Calculations on the reaction Ta((CH3)3CN)(N(CH3)2)2(NH3)* → Ta((CH3)3CN)(HN(CH3)2)(N(CH3)2)(NH2)* on N-terminated ε-TaN(10-11) with r2SCAN+rVV10//rev-vdW-DF2 (remark: the same calculation in rev-vdW-DF2 missed its lab check) yield a reaction barrier measured from the adsorbed reactant of 0.80 eV. Calculations on the TiNF2(a) → TiF2(a) + N(a) step on the TiN(100) slab with a terminating layer of N and Ti atoms with r2SCAN+rVV10//rev-vdW-DF2 (remark: the same calculation in rev-vdW-DF2 missed its lab check) yield a reaction barrier measured from the adsorbed reactant of 2.94 eV. With RPBE//rev-vdW-DF2, we obtain for the dissociation of Ta((CH3)3CN)* into Ta* and (CH3)3CN* on Si-terminated TaSi2(10-12) a reaction barrier measured from the adsorbed reactant of 1.09 eV. Calculations on the dissociation of adsorbed CH3C(CH)CH2 into adsorbed CH3C(CH)CH and H on the Al/Ni-terminated NiAl(110) surface with rev-vdW-DF2 (remark: this method missed its lab check) yield a reaction barrier measured from the adsorbed reactant of 0.64 eV.